Formula; Case; Functional; Remark; Co-adsorption energy of both molecules before reaction (negative if bound) [eV]; Reaction energy (from the separated reactants to the separated products) [eV]; Reaction energy (from the separated reactants to the adsorbed products, before desorption) [eV]; Desorption energy of both gaseous products [eV]
(10-10) face of α-quartz SiO2 carrying 7.6 vicinal silanol groups per nm²; etch step (*O)3Si(OH) + HF(g) + H2O(g) → (*O)3SiF + H2O(g) + H2O(g) (HF replacing OH, with H2O as the proton's relay), 1.31 nm² cell; HSE06-D3(BJ)//r²SCAN+rVV10 with a ωB97M-V cluster correction; not checked against measurements; -1.25; 0.05; -1.33; 1.38